First-principles data

HSE06 hybrid DFT run on rutile GeO2, cadmium on the germanium site (Cd_Ge), charge -1, spin 1/2, about D2h symmetry, nucleus: Ge with 6 O at 1.83 to 1.93 Å, 2.92 Å from the atom with the most spin, mean of 2 alike finished: ⁷³Ge quadrupolar coupling constant = -29.2 MHz, EFG asymmetry parameter η = 0.20, N↑ − N↓ in the atom's Voronoi cell = -0.003 electrons, s-projected spin magnetization within the atom's PAW sphere = -0.003 electrons, p contribution to the site's PAW-sphere spin magnetisation = -0.002 electrons
r2SCAN on HSE06 geometries run on monoclinic ZrO2 in No. 14, germanium–germanium defect pair (Ge_Zr–Ge_Zr), charge +1, spin 1/2, about Ci symmetry, nucleus: Ge with 5 O at 1.82 to 1.96 Å, part of the defect, 1.85 Å from the atom with the most spin, mean of 2 alike (remark: the sign means little, as η is near 1) finished: ⁷³Ge quadrupolar coupling constant = 22.7 MHz
r2SCAN on HSE06 geometries run on hexagonal La2O3, germanium–germanium defect pair (Ge_La–Ge_La), charge -1, spin 1/2, about C1 symmetry, nucleus: Ge with 3 O at 1.93 to 1.97 Å, part of the defect, 4.18 Å from the atom with the most spin (remark: this charge is never the stable one) finished: ⁷³Ge quadrupolar coupling constant = 64.4 MHz, N↑ − N↓ in the atom's Voronoi cell = 0.000 electrons